First-principles data

crystal; system; method; remark; Al-Cl distance at the transition state (a bond that the reaction forms) [Å]; Cl-H distance at the transition state (a bond that the reaction breaks) [Å]; lower bound on the transition state's imaginary frequency [cm-1]
a-Al2O3 with 7.2 F atoms/nm²; etch step *AlF + HCl(g) → *AlF-Cl + H (on 1 O) (HCl splitting its H-Cl bond), at a site with one Al that starts bonded to F at 1.78, O at 1.80, O at 1.88, O at 1.88 and O at 1.88 Å, 1.11 nm² cell; r2SCAN+rVV10; "one patch of a glass that a learned potential made; one site of one small amorphous model; the surface is metastable, as it has a lower form"; 2.42; 1.45; 505